Relaxed structures from a DFT study of these cases:
- a 2-atom Ni cluster on bare InP(110)
- a single Ni adatom on bare InP(110)
- a 3-atom Ni cluster on bare InP(110)

They can include metastable forms and reference structures, such as a clean host or a free molecule. Learned potentials proposed many of the starting structures, and made any amorphous part.

A slab (In30NiP30), relaxed in r2SCAN+rVV10 with the first 24 atoms held:
61
Lattice="12.4857 0 0 0 11.7716 0 0 0 27.3" pbc="T T F"
P 2.081 1.657 2.001
P 6.243 1.657 2.001
P 10.405 1.657 2.001
P 2.081 7.543 2.001
P 6.243 7.543 2.001
P 10.405 7.543 2.001
In 0 0.414 2.651
In 4.162 0.414 2.651
In 8.324 0.414 2.651
In 0 6.3 2.651
In 4.162 6.3 2.651
In 8.324 6.3 2.651
In 2.081 2.927 4.232
In 6.243 2.927 4.232
In 10.405 2.927 4.232
In 2.081 8.813 4.232
In 6.243 8.813 4.232
In 10.405 8.813 4.232
P 0 4.406 4.312
P 4.162 4.406 4.312
P 8.324 4.406 4.312
P 0 10.292 4.312
P 4.162 10.292 4.312
P 8.324 10.292 4.312
In 0.008 0.018 6.387
In 4.182 0.017 6.405
In 8.328 0.013 6.394
P 2.094 1.511 6.395
P 6.269 1.54 6.404
P 10.409 1.512 6.394
In 4.148 5.918 6.378
In 8.327 5.919 6.378
In 12.479 5.872 6.392
P 2.053 7.381 6.373
P 6.237 7.396 6.391
P 10.421 7.383 6.374
P 8.35 10.229 8.44
Ni 6.128 0.786 8.454
P 12.478 4.405 8.483
P 4.088 4.506 8.503
P 8.384 4.503 8.503
In 2.042 8.771 8.535
In 10.435 8.776 8.536
P 4.128 10.226 8.453
P 12.482 10.295 8.461
In 2.074 2.92 8.554
In 10.397 2.92 8.554
In 6.237 3.223 8.6
In 6.241 8.8 8.561
In 4.035 0.35 10.095
In 8.364 0.352 10.083
In 12.455 0.41 10.13
In 12.482 6.286 10.159
In 4.132 6.382 10.182
In 8.348 6.379 10.184
P 6.207 1.499 10.631
P 2.037 1.662 10.791
P 10.38 1.653 10.78
P 2.035 7.588 10.818
P 6.241 7.58 10.822
P 10.443 7.587 10.816

A slab (In30NiP30), relaxed in PBEsol with the first 24 atoms held:
61
Lattice="12.4857 0 0 0 11.7716 0 0 0 27.3" pbc="T T F"
P 2.081 1.657 2.001
P 6.243 1.657 2.001
P 10.405 1.657 2.001
P 2.081 7.543 2.001
P 6.243 7.543 2.001
P 10.405 7.543 2.001
In 0 0.414 2.651
In 4.162 0.414 2.651
In 8.324 0.414 2.651
In 0 6.3 2.651
In 4.162 6.3 2.651
In 8.324 6.3 2.651
In 2.081 2.927 4.232
In 6.243 2.927 4.232
In 10.405 2.927 4.232
In 2.081 8.813 4.232
In 6.243 8.813 4.232
In 10.405 8.813 4.232
P 0 4.406 4.312
P 4.162 4.406 4.312
P 8.324 4.406 4.312
P 0 10.292 4.312
P 4.162 10.292 4.312
P 8.324 10.292 4.312
In 0.013 0.022 6.38
In 4.192 0.022 6.4
In 8.329 0.016 6.39
P 2.1 1.508 6.387
P 10.412 1.51 6.385
P 6.276 1.556 6.401
In 4.151 5.924 6.37
In 8.325 5.923 6.37
In 12.482 5.879 6.382
P 2.056 7.382 6.366
P 6.238 7.4 6.387
P 10.421 7.383 6.368
Ni 6.139 0.754 8.423
P 4.133 10.227 8.442
P 8.354 10.224 8.426
P 0.001 10.292 8.447
In 2.077 2.921 8.538
In 10.406 2.922 8.535
P 12.484 4.403 8.464
P 4.092 4.501 8.486
P 8.389 4.497 8.485
In 2.047 8.771 8.522
In 10.441 8.774 8.524
In 6.242 3.22 8.582
In 6.243 8.805 8.552
In 8.38 0.362 10.04
In 4.03 0.362 10.058
In 12.461 0.422 10.092
In 0.001 6.294 10.122
In 4.134 6.39 10.145
In 8.351 6.386 10.146
P 6.213 1.5 10.585
P 2.04 1.67 10.774
P 10.388 1.659 10.761
P 2.037 7.588 10.8
P 6.244 7.578 10.803
P 10.447 7.587 10.798

A slab (In30NiP30), relaxed in rev-vdW-DF2 with the first 24 atoms held:
61
Lattice="12.4857 0 0 0 11.7716 0 0 0 27.3" pbc="T T F"
P 2.081 1.657 2.001
P 6.243 1.657 2.001
P 10.405 1.657 2.001
P 2.081 7.543 2.001
P 6.243 7.543 2.001
P 10.405 7.543 2.001
In 0 0.414 2.651
In 4.162 0.414 2.651
In 8.324 0.414 2.651
In 0 6.3 2.651
In 4.162 6.3 2.651
In 8.324 6.3 2.651
In 2.081 2.927 4.232
In 6.243 2.927 4.232
In 10.405 2.927 4.232
In 2.081 8.813 4.232
In 6.243 8.813 4.232
In 10.405 8.813 4.232
P 0 4.406 4.312
P 4.162 4.406 4.312
P 8.324 4.406 4.312
P 0 10.292 4.312
P 4.162 10.292 4.312
P 8.324 10.292 4.312
In 0.011 0.012 6.418
In 4.191 0.02 6.432
In 8.325 0.013 6.423
P 2.098 1.521 6.425
P 10.411 1.521 6.423
In 4.148 5.916 6.406
In 8.329 5.917 6.406
In 12.482 5.864 6.422
P 2.053 7.392 6.402
P 6.238 7.407 6.422
P 10.425 7.392 6.403
P 6.271 1.566 6.461
Ni 6.143 0.787 8.54
P 12.483 4.408 8.539
P 4.131 10.235 8.502
P 8.355 10.232 8.488
P 0.001 10.301 8.518
In 2.079 2.902 8.621
In 10.402 2.901 8.618
P 4.079 4.526 8.563
P 8.402 4.523 8.562
In 2.046 8.755 8.599
In 6.243 8.787 8.627
In 10.441 8.758 8.6
In 6.242 3.248 8.676
In 4.038 0.331 10.203
In 8.375 0.332 10.185
In 12.462 0.403 10.233
In 0 6.275 10.264
In 4.13 6.385 10.293
In 8.355 6.382 10.295
P 6.214 1.513 10.734
P 2.046 1.686 10.906
P 10.384 1.676 10.893
P 2.031 7.621 10.933
P 6.244 7.613 10.938
P 10.454 7.62 10.931
